Computed values

Task: estimate the SevenNet-0 (machine-learned potential) result for WCo2Ni (space group No. 119).
Answer: C44 113.5 GPa, Poisson's ratio ν_H in the Hill approximation 0.368, longitudinal wave velocity of the polycrystalline aggregate 5.253 km s⁻¹, transverse sound velocity v_t of the polycrystalline aggregate 2.402 km s⁻¹ and Θ_D (elastic) 353.8 K

Q: What does SevenNet-l3i5 (machine-learned potential) give for CsGaBiH (space group No. 156)?
A: The C44 is 6.02 GPa, the Poisson's ratio ν_H in the Hill approximation is 0.209, the longitudinal wave velocity of the polycrystalline aggregate is 1.895 km s⁻¹, the transverse sound velocity v_t of the polycrystalline aggregate is 1.149 km s⁻¹ and the Θ_D (elastic) is 118.2 K.

Task: estimate the PET-OMAD-S (machine-learned potential) result for Y5InAl4 (space group No. 123).
Answer: C44 60.29 GPa and Poisson's ratio ν_H in the Hill approximation 0.276

Q: What does PET-MAD-S 1.6 (machine-learned potential) give for ScSnTe (space group No. 129)?
A: The C44 is 31.34 GPa, the Poisson's ratio ν_H in the Hill approximation is 0.244, the longitudinal wave velocity of the polycrystalline aggregate is 4.218 km s⁻¹, the transverse sound velocity v_t of the polycrystalline aggregate is 2.453 km s⁻¹ and the Θ_D (elastic) is 276.5 K.

Q: What does SevenNet-0 (machine-learned potential) give for TiNi8 (space group I4/mmm)?
A: The C44 is 101.3 GPa, the Poisson's ratio ν_H in the Hill approximation is 0.335, the longitudinal wave velocity of the polycrystalline aggregate is 5.902 km s⁻¹, the transverse sound velocity v_t of the polycrystalline aggregate is 2.943 km s⁻¹ and the Θ_D (elastic) is 441.5 K.

Task: estimate the PET-OMat-S (machine-learned potential) result for Nb3MoRu2 (space group No. 123).
Answer: C44 65.84 GPa, Poisson's ratio ν_H in the Hill approximation 0.353, longitudinal wave velocity of the polycrystalline aggregate 5.676 km s⁻¹, transverse sound velocity v_t of the polycrystalline aggregate 2.706 km s⁻¹ and Θ_D (elastic) 356.7 K

Task: estimate the SevenNet-0 (machine-learned potential) result for ilmenite CdSnO3 (space group No. 148).
Answer: C44 27.96 GPa, Poisson's ratio ν_H in the Hill approximation 0.365, longitudinal wave velocity of the polycrystalline aggregate 5.213 km s⁻¹, transverse sound velocity v_t of the polycrystalline aggregate 2.404 km s⁻¹ and Θ_D (elastic) 337.8 K
Measurements on CdSnO3 (perovskite structure, Pnma) find a longitudinal speed of sound of 6.33 km/s (polycrystal) and a transverse speed of sound of 3.38 km/s (polycrystal).

Task: estimate the MEAM (force field) result for Ni4Cu5 (space group No. 139).
Answer: C44 102.0 GPa, Poisson's ratio ν_H in the Hill approximation 0.315, longitudinal wave velocity of the polycrystalline aggregate 5.322 km s⁻¹, transverse sound velocity v_t of the polycrystalline aggregate 2.767 km s⁻¹ and Θ_D (elastic) 409.7 K

Q: What does DFT-r2SCAN give for Cs2GeBr5I (space group No. 107)?
A: The C44 is 8.35 GPa, the Poisson's ratio ν_H in the Hill approximation is 0.267, the longitudinal wave velocity of the polycrystalline aggregate is 2.120 km s⁻¹, the transverse sound velocity v_t of the polycrystalline aggregate is 1.196 km s⁻¹ and the Θ_D (elastic) is 118.9 K.

Q: What does PET-MAD-S 1.6 (machine-learned potential) give for MgCd4S3Se2 (space group R3m)?
A: The C44 is 14.55 GPa, the Poisson's ratio ν_H in the Hill approximation is 0.364, the longitudinal wave velocity of the polycrystalline aggregate is 4.069 km s⁻¹, the transverse sound velocity v_t of the polycrystalline aggregate is 1.882 km s⁻¹ and the Θ_D (elastic) is 212.7 K.

Q: What does MACE-MPA-0 (machine-learned potential) give for Co4Pd3 (space group No. 156)?
A: The C44 is 60.64 GPa and the Poisson's ratio ν_H in the Hill approximation is 0.313.

Q: What does PET-MAD-S 1.6 (machine-learned potential) give for Ag2CdSiS4 (space group No. 121)?
A: The C44 is 21.18 GPa, the Poisson's ratio ν_H in the Hill approximation is 0.372, the longitudinal wave velocity of the polycrystalline aggregate is 4.270 km s⁻¹, the transverse sound velocity v_t of the polycrystalline aggregate is 1.930 km s⁻¹ and the Θ_D (elastic) is 230.2 K.

Q: What does PET-MAD-S 1.6 (machine-learned potential) give for HfTi2SiC4 (space group No. 156)?
A: The C44 is 57.80 GPa, the Poisson's ratio ν_H in the Hill approximation is 0.342, the longitudinal wave velocity of the polycrystalline aggregate is 6.580 km s⁻¹, the transverse sound velocity v_t of the polycrystalline aggregate is 3.225 km s⁻¹ and the Θ_D (elastic) is 458.2 K.

Q: What does PET-OMAD-S (machine-learned potential) give for YSc2Pd4Zn (space group No. 166)?
A: The C44 is 17.72 GPa, the Poisson's ratio ν_H in the Hill approximation is 0.380, the longitudinal wave velocity of the polycrystalline aggregate is 4.039 km s⁻¹, the transverse sound velocity v_t of the polycrystalline aggregate is 1.778 km s⁻¹ and the Θ_D (elastic) is 230.2 K.

Q: What does PET-OMat-S (machine-learned potential) give for ZrTaCoSi2 (space group I-4m2)?
A: The C44 is 41.21 GPa, the Poisson's ratio ν_H in the Hill approximation is 0.351, the longitudinal wave velocity of the polycrystalline aggregate is 5.388 km s⁻¹, the transverse sound velocity v_t of the polycrystalline aggregate is 2.581 km s⁻¹ and the Θ_D (elastic) is 344.4 K.

Q: What does SevenNet-0 (machine-learned potential) give for Mn2FePdNi2 (space group No. 99) (remark: doubtful: it relaxed to a cell whose proportions differ from the given one's by over 8%)?
A: The C44 is 79.80 GPa, the Poisson's ratio ν_H in the Hill approximation is 0.319, the longitudinal wave velocity of the polycrystalline aggregate is 5.170 km s⁻¹, the transverse sound velocity v_t of the polycrystalline aggregate is 2.664 km s⁻¹ and the Θ_D (elastic) is 380.3 K.